[r²SCAN+rVV10] free-standing (111) slab of monoclinic (P21/c) ZrO2 with 5 cation layers, at +1.5% biaxial strain, bare (remark: not checked against measurements; the k-mesh can miss a band edge): electron affinity measured from the bulk E_C to the mean of the two surface vacuum levels = 3.01 eV
[r²SCAN+rVV10] a free-standing (111) film of 6 cation layers cut from polar orthorhombic (Pca21) HfO2, polar axis c, 1×2 cell, with 2 × (OH⁻ added on the positive face and H⁺ added on the negative face) per 90 Å² cell (remark: not checked against measurements; sensitive to the arrangement of H; the k-mesh can miss a band edge): E_vac − E_CBM(bulk) at the positive polar face = 1.89 eV, χ (bulk CBM, P⁻ surface) = 1.52 eV
[one-shot HSE06 on r²SCAN+rVV10 orbitals and geometries] unsupported (100) nanosheet comprising 6 cationic layers of orthorhombic Pca21-Hf0.5Zr0.5O2, polar axis c, Hf and Zr in alternate planes, at -1.5% biaxial strain, bare (remark: not checked against measurements; the k-mesh can miss a band edge): E_vac − E_CBM(bulk) at the positive polar face = 2.80 eV, χ (bulk CBM, P⁻ surface) = 3.00 eV